Calculated properties

Si28B6P4O75 model of BPSG with three B and two P for every 14 Si, reaction P-O + HCl → P-Cl + H-O of one molecule with one P-O bond, at one 1.56 Å bond picked for a low transition state, with the attacked P bonded to 4 O, and the leaving O to 1 P and 1 Si at an angle of 134° to the bond | rev-vdW-DF2 on r2SCAN+rVV10 geometries (remark: the same calculation in r2SCAN+rVV10 missed its lab check on reaction energies; the glass is a bond-switching model) | reaction energy ΔE referenced to the isolated molecule and the bare glass, negative if favorable: 0.71 eV
the reaction Sc(cyclo[C(CH2)CHCHCHCH])* → Sc* + cyclo[C(CH2)CHCHCHCH]* on Sc/Si-terminated ScSi(010) (axes c < a < b) | optB88-vdW//rev-vdW-DF2 (remark: this method puts whole depositions too far uphill) | ΔE_rxn (species adsorbed separately): 1.01 eV